ZrSiC2 (space group No. 156) by DFT (PBEsol) → B0 165 GPa
Ni5PtCo2 (space group No. 139) by r2SCAN meta-GGA → ρ_calc 11.06 g/cm^3, average distance from each atom to its closest neighbor 2.519 angstrom, unit-cell parameter a 5.038 angstrom, lattice constant c 7.174 angstrom, mean bond length at the Ni site for 12-fold coordination 2.525 angstrom, mean bond length at the Pt site for 12-fold coordination 2.525 angstrom